Computed values

compound & symmetry & system & method & remark & result \\
\hline
MgHg$_{2}$ZnTe$_{4}$ & Pmm2 & - & PBEsol & - & bulk modulus 42 GPa \\
HfGa$_{2}$Al & I4/mmm & at the lattice parameters of TaGa$_{2}$Al & LDA & - & density of states within about 0.2 eV of the Fermi level 0.277 states/eV per atom; mean Fermi velocity 7.117 10⁵ m/s \\
SrB$_{2}$C$_{2}$ & I4/mcm & - & r2SCAN & - & hole mass (harmonic mean over directions) 0.513 m_e \\
MgLaY & I4mm & shear strain of +3.38% between the [110] and [001] directions & PET-MAD-S 1.6 (machine-learned potential) & - & lowest optical phonon at the zone centre (negative if imaginary) 46.73 cm⁻¹ \\
PbB2SnO6 & R-3 & - & HSE06 & - & theoretical band gap 4.9 eV \\
AgCd$_{2}$InS$_{4}$ & I$\bar{4}$2m & under 6 GPa & HSE06 & - & theoretical band gap 1.9 eV \\
LaY$_{2}$NO$_{2}$ & P$\bar{3}$m1 & - & r2SCAN & - & resistivity from phonons at 300 K (in the basal plane) 16.93 μΩ cm; resistivity from phonons at 300 K (along c) 30.39 μΩ cm; electron-phonon coupling constant λ 0.190; electrons' mean free path at 300 K 16.60 nm \\
Sc$_{2}$AlGaW$_{2}$O$_{12}$ & P$\bar{3}$ & - & AM05 & - & hole mass (harmonic mean over directions) 1.046 m_e \\
ZnGeTe$_{2}$ & R3m & - & r²SCAN+rVV10 & - & energy of formation -0.2 eV/atom \\
Sr$_{2}$SBr$_{2}$ & R$\bar{3}$m & - & r²SCAN+rVV10 & - & energy of formation -2.5 eV/atom \\
AgNa$_{2}$YCl$_{6}$ & R3 & - & PET-OMAD-S (machine-learned potential) & without LO-TO splitting & top optical phonon 268 cm-1 \\
Na$_{6}$Ga$_{2}$As$_{3}$P & Cm & - & PET-OMat-S (machine-learned potential) & - & volume 25 Å³/atom \\
Ba$_{2}$Ni$_{2}$In & R$\bar{3}$m & under 2 GPa & r2SCAN & - & density of states within about 0.2 eV of the Fermi level 1.045 states/eV per atom \\
ZnMoO$_{4}$ & P2$_{1}$/c & biaxial ε$_{∥}$ = -1%, (001) plane & PET-OMAD-S (machine-learned potential) & - & energy relative to the unstrained cell 0.275 meV/atom; mean in-plane stress, positive in tension -0.164 GPa \\
CdZn$_{4}$S$_{3}$Se$_{2}$ & R3m & - & vdW-DF2 & - & hole mass (harmonic mean over directions) 0.254 m_e \\
VGeP & P4/nmm & at the lattice parameters of TaGeP & r2SCAN & without LO-TO splitting & top optical phonon 340 cm-1 \\